Q: What does r2SCAN give for a neutral vacancy on the nitrogen sublattice (V_N) (next to 1 Al, 3 In and 2 Sc) in ScInAlN3 (P2/m) (48-atom simulation cell)?
A: The average outward movement of the atoms coordinating the defect site is 0.034 angstrom and the largest displacement of a host atom is 0.248 angstrom.

Task: estimate the r2SCAN result for a neutral Au-on-S antisite in AuCoS2 (P2/c) (32-atom cell).
Answer: average outward movement of the atoms coordinating the defect site 0.095 angstrom and largest displacement of a host atom 1.116 angstrom

Q: What does PBEsol give for a neutral vacancy on the indium sublattice (V_In) (site 2 of 4) in In4Ga3P6As (Cm) (42-atom simulation cell)?
A: The average outward movement of the atoms coordinating the defect site is -0.474 angstrom and the largest displacement of a host atom is 0.586 angstrom.

Q: What does r2SCAN give for a neutral vacancy on the palladium sublattice (V_Pd) (site 2 of 5) in MnPd14Au (P4/mmm) (32-atom simulation cell)?
A: The average outward movement of the atoms coordinating the defect site is -0.037 angstrom and the largest displacement of a host atom is 0.044 angstrom.

Task: estimate the r2SCAN result for a neutral vacancy on the arsenic sublattice (V_As) in Y2CuZnAs2O2 (P-4m2) (32-atom simulation cell).
Answer: average outward movement of the atoms coordinating the defect site -0.132 angstrom and largest displacement of a host atom 0.256 angstrom

Task: estimate the r2SCAN result for a neutral Se vacancy in LaYGeSe (R3m) (28-atom cell).
Answer: average outward movement of the atoms coordinating the defect site 0.071 angstrom and largest displacement of a host atom 0.098 angstrom

Q: What does r2SCAN give for neutral antisite palladium on the scandium sublattice (Pd_Sc) (11-fold site) in Sc5Pd2As (Fmmm) (32-atom simulation cell)?
A: The average outward movement of the atoms coordinating the defect site is -0.083 angstrom and the largest displacement of a host atom is 0.419 angstrom.

Q: What does r2SCAN give for neutral antisite zinc on the tin sublattice (Zn_Sn) in RuZnSn4 (I4/mcm) (24-atom simulation cell)?
A: The average outward movement of the atoms coordinating the defect site is -0.062 angstrom and the largest displacement of a host atom is 0.213 angstrom.